We ran r²SCAN+rVV10 on the reaction HfCl4 → HfCl3* + Cl* at a full inhibitor layer of trimethylamine (bound by NMe3 → C3H8N* + ½ H2; 3.4 per nm²) on bare (110) face of tungsten (cell footprint 1.48 nm²) (remark: not checked against measurements; the inhibitors move aside, over an unknown barrier; the top may be a constrained point on the way into the layer) and found that its transition-state energy (relative to the separated reactants) is -0.30 eV and its shift of the transition-state energy by the inhibitor (inhibited less uninhibited surface, each at its best site) is 2.72 eV.
We ran rev-vdW-DF2//r²SCAN+rVV10 on the reaction Mo(C6H6)2 → C12H11Mo* + H* (by C-H scission) at a full inhibitor layer of aniline (bound by aniline → C6H6N* + ½ H2; 2.6 per nm²) on bare (110) face of molybdenum (cell footprint 1.54 nm²) (remark: not checked against measurements; a structure isn't fully relaxed; an unconfirmed saddle; the inhibitors move aside, over an unknown barrier) and found that its transition-state energy (relative to the separated reactants) is 1.50 eV and its shift of the transition-state energy by the inhibitor (inhibited less uninhibited surface, each at its best site) is 4.43 eV.
When the reaction N-H* + MoO2Cl2 → N-MoO2Cl* + HCl at a full inhibitor layer of benzoic acid (bound by PhCOOH + NH2* → C7H5O2* + NH3; 4.3 per nm²) on amorphous Si3N4 film surface with NH2 and NH site densities of 4.3 and 4.3 nm⁻², respectively (cell footprint 1.16 nm²) is calculated with HSE06-D3(BJ)//r²SCAN+rVV10 (remark: not checked against measurements; an unconfirmed saddle; its edge-sharing tetrahedra may be unusually reactive; one patch of a glass that a learned potential made; the slab has a lower form), the transition-state energy (relative to the separated reactants) is 1.87 eV and the activation barrier (from the adsorbed state) is 2.38 eV.
When the reaction Si-Si + HCl → Si-Cl + H-Si of one molecule with one Si-Si bond in Si40C44H60 model of a-SiC:H at 42 at% H (for one 2.4 Å bond taken as typical, with Si (coordinated to 3 C and 1 Si, at 89°, 111° and 119° to the bond) displaced from the attacked Si (coordinated to 1 H, 1 C and 2 Si)) is calculated with PBE0-D3(BJ) on r²SCAN+rVV10 geometries (remark: barely checked against measurements; the glass is a bond-switching model; other bonds change too; probably about 0.2 eV too low, to judge by coupled cluster on molecules; the highest of 2 saddles), the transition-state energy (relative to the free gas and the empty glass) is 1.35 eV and the activation barrier (from the molecule's lowest state beside the bond) is 1.60 eV.
When the reaction O-H* + HfI4 → O-HfI3* + HI at a full inhibitor layer of acetic acid (bound by AcOH + OH* → C2H3O2* + H2O; 3.4 per nm²) on a-SiO2 with a surface OH coverage of 4.1 per nm² (cell footprint 1.45 nm²) is calculated with r²SCAN+rVV10 (remark: not checked against measurements; a higher saddle may lie on the way; an unconfirmed saddle; one patch of a glass that a learned potential made; the slab has a lower form), the transition-state energy (relative to the separated reactants) is -0.82 eV, the activation barrier (from the adsorbed state) is 0.69 eV and the shift of the transition-state energy by the inhibitor (inhibited less uninhibited surface, each at its best site) is -0.01 eV.
When the reaction Si-O + NH3 → Si-NH2 + H-O of one molecule with one Si-O bond in amorphous SiOCN with 11% H (modelled as Si40O40N18C10H14) (lowest found in a search over such bonds) is calculated with r²SCAN+rVV10 (remark: barely checked against measurements; the glass is a bond-switching model; probably about 0.2 eV too low, to judge by coupled cluster on molecules), the transition-state energy (relative to the free gas and the empty glass) is 0.25 eV.
When the reaction O-H* + Ru(tmm)(CO)3 → O-Ru(CO)3(tmm·H)* (Ru(tmm)(CO)3 = tricarbonyl(trimethylenemethane)ruthenium) at a full inhibitor layer of butanethiol (bound by BuSH + OH* → C4H9S* + H2O; 3.0 per nm²) on hydroxylated m-ZrO2(-111), bridging OH coverage 4.5 nm⁻² (cell footprint 1.33 nm²) is calculated with HSE06-D3(BJ)//r²SCAN+rVV10 (remark: not checked against measurements), the transition-state energy (relative to the separated reactants) is 0.54 eV, the activation barrier (from the adsorbed state) is 1.44 eV and the shift of the transition-state energy by the inhibitor (inhibited less uninhibited surface, each at its best site) is 0.35 eV.
When the reaction [C5H7O2]* + Ru(PhEt)(Et-chd) → [C5H7O2]Ru(PhEt)* + Et-chd (Ru(PhEt)(Et-chd) = (1-ethyl-1,4-cyclohexadiene)(ethylbenzene)ruthenium) at a full inhibitor layer of acetylacetone (enol) (bound by Hacac → C5H7O2* + ½ H2; 2.5 per nm²), less one molecule per cell, on bare (0001) face of ruthenium (cell footprint 1.57 nm²) is calculated with optB88-vdW//r²SCAN+rVV10 (remark: not checked against measurements; from a constrained structure, not a true saddle; the constraint may raise the top; the true top may be higher), the transition-state energy (relative to the separated reactants) is 1.04 eV and the activation barrier (from the adsorbed state) is 2.39 eV.
When the reaction O-[C3H9Si]* + AlMe3 → O-AlMe2* + [C3H9Si]Me (AlMe3 = trimethylaluminium) at a full inhibitor layer of (dimethylamino)trimethylsilane (bound by SiMe3(NMe2) + H* → SiC3H9* + C2H7N; 2.7 per nm²) on a-Al2O3 with a surface OH coverage of 7.2 per nm² (cell footprint 1.11 nm²) is calculated with r²SCAN+rVV10 (remark: not checked against measurements; one patch of a glass that a learned potential made; the slab has a lower form), the transition-state energy (relative to the separated reactants) is 0.51 eV, the activation barrier (from the adsorbed state) is 1.41 eV, the reaction energy (from the separated reactants to the adsorbed products) is -0.58 eV and the reaction energy (from the separated reactants to the separated products) is -0.02 eV.
When the reaction Si-CH3 + H2 → Si-H + CH4 of one molecule with one Si-CH3 bond in carbon-doped oxide (SiCOH) with one CH3 for every three Si (amorphous Si30C10O55H30 model) (attack at the Si of one SiO3C1 unit, 1.83 Å bond taken as typical, leaving C attached to 3 H and 1 Si at 109°, 111° and 113° to this bond) is calculated with r²SCAN on r²SCAN+rVV10 geometries (remark: barely checked against measurements; the glass is a bond-switching model; other bonds change too; probably about 0.2 eV too low, to judge by coupled cluster on molecules), the transition-state energy (relative to the free gas and the empty glass) is 3.02 eV and the activation barrier (from the molecule's lowest state beside the bond) is 3.01 eV.
When the reaction RuO4 → RuO3* + O* at a full inhibitor layer of isopropanol (bound by iPrOH → C3H7O* + ½ H2; 5.0 per nm²) on bare TiN(100) (1.78 nm² cell) is calculated with rev-vdW-DF2//r²SCAN+rVV10 (remark: not checked against measurements; from a constrained structure, not a true saddle; its electronic state is in doubt; other bonds change too), the transition-state energy (relative to the separated reactants) is -3.03 eV, the activation barrier (from the adsorbed state) is 0.76 eV and the shift of the transition-state energy by the inhibitor (inhibited less uninhibited surface, each at its best site) is 2.59 eV.
We ran rev-vdW-DF2//r²SCAN+rVV10 on the reaction Ru(dmpd)2 → C14H21Ru* + H* (by C-H scission, on the surface's metal atoms; Ru(dmpd)2 = bis(2,4-dimethylpentadienyl)ruthenium) on bare cubic TaN(100), distorted (cell footprint 1.54 nm²) (remark: r2SCAN+rVV10 missed its lab check on barriers; its electronic state is in doubt; other bonds change too; the ideal slab's distortion is peculiar to this cell) and found that its transition-state energy (relative to the separated reactants) is -3.32 eV.
When the reaction Ta-O + NH3 → Ta-NH2 + H-O of one molecule with one Ta-O bond in glassy Ta2O5 (min. found across such bonds) is calculated with r²SCAN on r²SCAN+rVV10 geometries (remark: barely checked against measurements; a learned potential made the glass; probably about 0.2 eV too low, to judge by coupled cluster on molecules; the search is unsure in glasses with a metal; the attacked bond doesn't fully break; includes a lasting rearrangement of the glass; a higher saddle may lie on the way), the transition-state energy (relative to the free gas and the empty glass) is 0.27 eV.
When the reaction O-H* + Ru(tmm)(CO)3 → O-Ru(CO)3(tmm·H)* (Ru(tmm)(CO)3 = tricarbonyl(trimethylenemethane)ruthenium) at a full inhibitor layer of butanethiol (bound by BuSH + OH* → C4H9S* + H2O; 5.6 per nm²), less one molecule per cell, on Cu2O(100) with 5.6×10¹⁴ cm⁻² bridging OH (copper native oxide model) (cell footprint 1.43 nm²) is calculated with HSE06-D3(BJ)//r²SCAN+rVV10 (remark: not checked against measurements; from a constrained structure, not a true saddle), the transition-state energy (relative to the separated reactants) is 4.33 eV, the activation barrier (from the adsorbed state) is 4.86 eV and the shift of the transition-state energy by the inhibitor (inhibited less uninhibited surface, each at its best site) is 4.02 eV.
We ran rev-vdW-DF2 on r²SCAN+rVV10 geometries on the reaction Si-Si + NH3 → Si-NH2 + H-Si of one molecule with one Si-Si bond in non-crystalline SiOₓ of composition x = 1.5 (Si44O66 cell) (attack on Si bonded to 3 O and 1 Si at one representative 2.33 Å bond, displacing Si bonded to 1 O and 3 Si at 104°, 108° and 114° to the breaking bond) (remark: barely checked against measurements; the glass is a bond-switching model; other bonds change too; probably about 0.2 eV too low, to judge by coupled cluster on molecules; the highest of 2 saddles) and found that its transition-state energy (relative to the free gas and the empty glass) is 2.40 eV.
We ran rev-vdW-DF2//r²SCAN+rVV10 on the reaction [C4H9S]* + Hf(MeCp)2Me(OMe) → Me* + [C4H9S]Hf(MeCp)2(OMe)* (Hf(MeCp)2Me(OMe) = methoxo(methyl)bis(methylcyclopentadienyl)hafnium) at a full inhibitor layer of butanethiol (bound by BuSH → C4H9S* + ½ H2; 6.1 per nm²) on bare (111) face of copper (cell footprint 1.48 nm²) (remark: not checked against measurements; a higher saddle may lie on the way; an inhibitor lifts off the surface, over an unknown barrier; includes a rearrangement of the surface; the top may be a constrained point on the way into the layer) and found that its transition-state energy (relative to the separated reactants) is 1.83 eV.